1. BaMgO2 in P3121: LAK E_form -2.88 eV atom⁻¹
2. LaYCu2Si2 (11-20) in P-3m1, d_slab = 8.3 Å: HSE12s+SOC (remark: doubtful: it includes the strain energy of another functional's geometry) surface energy per unit area 1.44 J/m^2
3. ScGaO3 (0 0 1) in C2/c, d_slab = 5.3 Å: DFT-PBEsol ionization energy 6.38 eV
4. orthorhombic magnesium germanium nitride in Pna21, point defect Be_Ge, 1/8 substitution: DFT-PBEsol net spin magnetic moment per cell 1.998 μ_B, largest local spin magnetic moment μ_spin 0.305 μ_B
5. magnesium sulfide in P42/mnm, point defect As_S, 1/16 substitution: DD-r2SCANH (remark: doubtful) calculated maximum gap around the Fermi energy 2.657 eV
6. MgSc2In in Fm-3m, Zn substituting for Mg, 1 in 8: hybrid DFT (HSE06) substitutional energy -0.51 eV
7. Ca3LaAl8 in R3m: r2SCAN+SOC N(E) within ~0.4 eV of EF 0.480 states/eV per atom
8. MgIn2P2 in P63/mmc, (10-10) surface, 13.6 Å film: DFT (r2SCAN) mean nearest-neighbour (NN) spacing 2.610 Å, film thickness t from the outermost nuclear positions 13.91 Å, closest atom–atom distance 2.568 Å